DFT results

ReF₆/Cu(111), clean surface (coverage 1.14 × 10¹⁴ cm⁻², molecular state) was studied in rev-vdW-DF2, where its length of the shortest adsorbate-to-surface F-Cu bond equals 2.14 Å.